Simulation summary

With rVV10, we obtain for hexagonal O2W (space group P63/mmc, no. 194) a bulk modulus of 112 GPa. With PBEsol, we obtain for rhombohedral Al2GaLaO6 (space group R3, no. 146) a C13 of 101.5 GPa, a C33 of 330.4 GPa, a C44 of 73.21 GPa, a Voigt-Reuss-Hill Poisson ratio ν_VRH of 0.293, a polycrystalline longitudinal elastic wave velocity vl of 7.340 km s⁻¹ and a vt (polycrystal) of 3.969 km s⁻¹.